First-principles data

DFT-PBEsol run on Ag6GaBi [Pmm2, #25], (001) in-plane biaxial strain of -1.5% finished: atomic volume = 18.5 A^3/atom
DFT-PBE run on Ge2SSe [R-3m, #166] finished: atomic volume = 21.4 A^3/atom
DFT-PBE run on PbTi2NbO6 [R32, #155] finished: atomic volume = 12.0 A^3/atom
MACE-MPA-0 (machine-learned potential) run on Al2TaNbO8 [Cm, #8], (010) in-plane biaxial strain of -1% finished: atomic volume = 12.1 A^3/atom